InGaZnO₄ in the amorphous phase, O atom (neighbours Zn at 1.88 Å (which has 4 O), Zn at 1.90 Å (4 O), In at 2.00 Å (5 O)), quenched structure 7, no defects, broadening of 1 eV, energy axis shifted so the ZnO peak matches experiment by r2SCAN with half a core hole (remark: such values missed their lab check; a learned potential made the glass) => onset of the O K-edge absorption (where the cross-section reaches 0.25 Mb) 531.43 eV, centroid of the O K-edge absorption (over 528 to 548 eV) 538.99 eV, peak energy of the O K-edge absorption (1st of 4 peaks) 536.6 eV, peak energy of the O K-edge absorption (2nd of 4 peaks) 539.1 eV, peak energy of the O K-edge absorption (3rd of 4 peaks) 543.2 eV, peak energy of the O K-edge absorption (4th of 4 peaks) 546.6 eV